DFT-r2SCAN run on Ca4H8N2 (space group Cm) finished: density = 1.96 g/cc, cohesive energy of the solid = 3.29 eV atom⁻¹
r²SCAN+rVV10 run on Cd4ClHS4 (space group P21/m) finished: density = 4.30 g/cc, formation energy with respect to competing phases = 31 meV atom⁻¹, cohesive energy of the solid = 2.90 eV atom⁻¹